Computed values

DFT (r2SCAN) gives Si$_{3}$Ge (P-4m2) doped with antimony to 1.9×10²⁰ cm⁻³ (1.56% of the germanium sites) (ordered alloy, periodic array of neutral dopants, at the undoped r2SCAN lattice, no spin-orbit coupling) (remark: not checked against measurements) an energy of the conduction valley at 0.33 of the way from Γ to Z relative to the band edge in the undoped host of 0.189 eV and a change on doping of the conduction-band valley energy at 0.33 from Γ to Z relative to E$_{C}$ of 0.017 eV.